Computed values

According to r²SCAN+D3(BJ)-ATM, Li3SbTe4 in I-42m (remark: doubtful) has a total (electronic + ionic) dielectric constant of 8.9.
At the DFT (PBEsol) level, TaNO in #109 shows a total (electronic + ionic) dielectric constant of 34.0.